DFT results

| Compound | Symmetry | System | Theory | Result |
|---|---|---|---|---|
| monoclinic CuPt4Sn | #12 | (100)-oriented surface, 6.6 Å thick film | PBEsol | average DOS within approximately ±0.2 eV of the Fermi level 0.824 states/eV per atom |
| tetragonal CuIn2Pd3 | #123 | (110)-oriented surface, 4.6 Å thick film | HSE06 | theoretical electronic band gap 0.00 eV |
| rhombohedral Sb4Te3 | #166 | S substitutional on Te (3-fold site), 8.33% S-doped | HSE06 | theoretical highest occupied to lowest unoccupied eigenvalue gap 0.000 eV |
| C2Mg | - | slab cut parallel to the (110) plane, t ≈ 14 Å, outermost C atoms replaced with Si | PBEsol | average nearest-neighbor distance 1.614 Å; vertical distance between the top and bottom atoms 13.67 Å; nearest-neighbour distance from a substitution site to the rest of the slab 1.704 Å |
| GeNi2Y | - | slab cut parallel to the (10-10) plane, ≈10-Å-thick layer, indices in the ordered crystal's lattice basis | LDA | work function φ 3.27 eV |
| trigonal FeGe2Hf6 | #157 | - | TM | average DOS within approximately ±0.4 eV of the Fermi level 0.967 states/eV per atom |
| C15 NbCo2 | Fd-3m | Mg substituting for Co, 1 in 16 | HSE06 | average DOS within approximately ±0.4 eV of the Fermi level 0.808 states/eV per atom |
| Fe2Si | P4/mmm | (101) surface, 10.5 Å film | SevenNet-0 (machine-learned potential) | surface formation energy 2.00 J/m^2 |